DFT results

| compound | system | theory | remark | assigned motion's contribution to the vibrational band [%] |
|---|---|---|---|---|
| amorphous SiO<sub>2</sub> with 4.1 OH/nm² | band of the bend of SiH bonded to two Cl and O (mixed with the skeletal bend at SiH bonded to two Cl and O; the higher in wavenumber of 2 such; one mode per cell) at the reacting site before the step O-SiHCl2* + H2O → O-SiHCl(OH)* + HCl (earlier: SiHCl3 binds at O-H and loses Cl as HCl), simulation cell of 1.5 nm² | r2SCAN+rVV10 | one small patch, and a learned potential made the glass | 61 |
| H/Si(001)-(2×1) (fully covered apart from the reacting sites) | band of the antisymmetric deformation of SiH3 bonded to Ge (mixed with the antisymmetric deformation of SiH3 bonded to Si; 2 modes per cell) at the reacting site after the step Si2H6(g) → SiH3* + SiH3* (at neighbouring atoms of two dimers in one row (bare Si and bare Ge)), simulation cell of 2.4 nm² | r2SCAN+rVV10 | the product may have lower forms | 74 |
| β-Si<sub>3</sub>N<sub>4</sub>(0001) surface terminated with 6.0 NH<sub>2</sub> and 6.0 NH per nm² | band of the twist of NH2 bonded to Hf and Si (mixed with the wag of NH2 bonded to Hf and Si; the higher in wavenumber of 2 such; one mode per cell) at the reacting site after the step N-HfCl3* + NH3 → N-HfCl2(NH2)* + HCl (earlier: HfCl4 binds at N-H and loses Cl as HCl), simulation cell of 1.5 nm² | r2SCAN+rVV10 | the product may have lower forms | 66 |